{"formula": "AgTlGeBr₆", "sg": "P312, no. 149", "xc": "r2SCAN meta-GGA", "volume [Å³/atom]": 33.3}
{"formula": "MnZnO2", "sg": "P-4m2", "xc": "DFT (PBEsol)", "magnetic moment [μB/atom]": 1.24}
{"formula": "Zn₂GeTe₄", "sg": "I4̄, no. 82", "xc": "HSEsol", "elastic constant C13 [GPa]": 25.11, "elastic constant C33 [GPa]": 54.89, "elastic constant C44 [GPa]": 27.97, "Poisson's ratio (Hill average)": 0.246, "longitudinal speed of sound in a polycrystal [km/s]": 3.427, "transverse speed of sound in a polycrystal [km/s]": 1.989}
{"formula": "Li₄CuNF₂", "sg": "Immm, no. 71", "xc": "PBEsol+SOC", "theoretical smallest direct gap [eV]": 1.269}
{"formula": "GaAlO3", "sg": "Pmn21", "xc": "DFT (PBEsol)", "volume [Å³/atom]": 14.3}
{"formula": "InVO₂", "sg": "R3̄m, no. 166", "xc": "r2SCAN meta-GGA", "remark": "without LO-TO splitting", "highest zone-center phonon [cm-1]": 502}
{"formula": "RhBr₃", "sg": "C2/m, no. 12", "case": "under 2 GPa", "xc": "HSE06+D3", "remark": "without LO-TO splitting", "highest zone-center phonon [cm-1]": 277}
{"formula": "LiZnBiF6", "sg": "P3", "xc": "SCAN+rVV10", "volume [Å³/atom]": 11.2}
{"formula": "Cu2CdSnS2Te2", "sg": "C2", "xc": "PBEsol+D3(BJ)", "remark": "doubtful: it includes the strain energy of another functional's geometry", "formation energy [eV/atom]": -0.25}
{"formula": "LaBi₂O₄Br", "sg": "P4/mmm, no. 123", "case": "uniaxial [100] strain of +1.6%", "xc": "DFT (PBEsol)", "lowest optical phonon at the zone centre (negative if imaginary) [cm⁻¹]": 50.70, "mean electronic relative permittivity": 6.225, "long-wavelength refractive index (mean over directions)": 2.495}
{"formula": "KAlSeTe", "sg": "I212121", "case": "+3.6% uniaxial strain along [010], other dimensions held", "xc": "HSE06 hybrid DFT", "theoretical smallest direct gap [eV]": 3.245, "energy relative to the unstrained cell [meV/atom]": 6.660, "uniaxial stress, positive in tension [GPa]": 1.706}
{"formula": "CuGaCl₄", "sg": "I4̄, no. 82", "xc": "DFT-LDA", "remark": "doubtful: it relaxed to a cell whose proportions differ from the given one's by over 8%", "formation energy [eV/atom]": -1.07}